Simulation summary

rev-vdW-DF2 run on Rh(CH2CHCH2)(CO)2* + O* → Rh(CH2CHCH)(CO)2* + OH* on Rh(211) predosed to 7.5 O per nm², in-plane cell area 1.07 nm² (remark: this method missed its lab check on clean surfaces' barriers; the layer rearranges into a higher form than its reference, and a lower one may exist; it binds differently on the clean surface) finished: energy of the transition state less that on the clean surface, both relative to the gas = 2.46 eV